Simulation summary

r2SCAN-D4//ωB97X-D3(BJ) run on gas-phase dissociative ionization e⁻ + RuMeCl2 → RuMeCl⁺ + Cl + 2 e⁻ (remark: not checked against measurements) finished: reaction threshold energy from thermochemistry at 0 K = 11.87 eV
DFT (r2SCAN) run on a-Ga2O3, O atom (bonded to 3 Ga; 1.69 Å from the defect) at interstitial H (charge +1; as a hydroxyl; nearest metals Ga at 2.4 Å, Ga at 2.5 Å, Ga at 2.6 Å, Ga at 2.7 Å and Ga at 3.2 Å) (remark: not checked against measurements; a learned potential made the glass; without the cell's charged background, about 0.2 eV higher per unit of positive charge; with the core hole its sign may differ) finished: initial-state O 1s core-level shift (CLS) from the mean O binding energy in the defect-free film = 0.37 eV, O 1s BE shift (initial state only, same atom, defective minus pristine) = 0.56 eV